Calculated properties

According to GGA-PBE, Au1 Cu1 Sn2(010) surface (space group Imm2) (t_film = 15.7 Å) has an electronic density of states near the Fermi level (within about 0.2 eV) of 0.469 states/eV per atom.

According to GGA-PBEsol, Ir1 Ru2 (space group P-3m1) has an electronic density of states near the Fermi level (within about 0.2 eV) of 0.910 states/eV per atom and a ⟨v_F⟩ of 6.051 10⁵ m/s.